LaLuAl2O6 (R32)
functional: SevenNet-l3i5 (machine-learned potential)
remark: without LO-TO splitting
highest-frequency Γ mode without LO–TO splitting: 725 cm-1

SiIn (I-4m2), at 2 GPa
functional: DFT-PBEsol
DOS within ~0.2 eV of E_F: 0.460 states/eV per atom
mean Fermi velocity ⟨v_F⟩: 10.58 10⁵ m/s

Ga2AlInAs3Sb (Pmm2)
functional: DFT-PBEsol
longest Al–X distance (X = first-shell neighbor): 2.491 Å

CeTe3, two-dimensional crystal, isotropic in-plane strain of +2%
functional: DFT (LDA)
highest spin moment of any atom: 0.623 μB
strain energy: 11.26 meV per atom
avg. in-plane σ_2D (tension > 0): 3.779 N/m

ordered Sn1.5Ge0.5SiN4 (Pm)
functional: optB88-vdW
computed minimum direct band gap: 1.262 eV

SrHfO3 (Pm-3m), at the lattice parameters of SrMoO3
functional: DFT-PBEsol
computed energy band gap: 3.93 eV
experimental value: unstrained SrHfO3 (cubic perovskite, Pm-3m): band gap = 6.1 eV

MoSiC2 (R3m), biaxially strained by +1.2% in the (10-10) plane
functional: PET-MAD-S 1.6 (machine-learned potential)
mean atomic volume: 11.7 Å³ per atom

SrLaVO4 (Aem2)
functional: PBE+U
total magnetic moment per atom: 0.29 μB/atom

InAl2 (P-3m1)
functional: DFT-PBE
mean atomic volume: 20.4 Å³ per atom

SiGeO4 (Cmmm), +1.5% uniaxial strain along [001]
functional: DFT-PBE
longest O–X distance (X = first-shell neighbor): 1.943 Å
average transverse strain: -0.499 %

thortveitite-type Mg2P2O7, biaxially strained by -0.8% in the (001) plane
functional: DFT-PBEsol
longest P–X distance (X = first-shell neighbor): 1.576 Å
lattice strain Δd/d_0 of the (001) planes: 0.690 %

Bi2S3, two-dimensional crystal, isotropic in-plane strain of -2%
functional: DFT-PBEsol
computed energy band gap: 1.47 eV

kalsilite (KAlSiO4) (P63)
functional: DFT-PBEsol
computed minimum direct band gap: 4.613 eV

Sr2SmIn (Fm-3m)
functional: PET-OMat-S (machine-learned potential)
remark: without LO-TO splitting
highest-frequency Γ mode without LO–TO splitting: 105 cm-1

cinnabar-type CdTe (P3121), biaxially strained by +0.75% in the (0001) plane
functional: r²SCAN0
computed energy band gap: 1.68 eV
experimental value: unstrained CdTe (F-43m): band gap = 1.56 eV (0 K)

Fe2CuNi (P3m1)
functional: LAK
total magnetic moment per atom: 1.58 μB/atom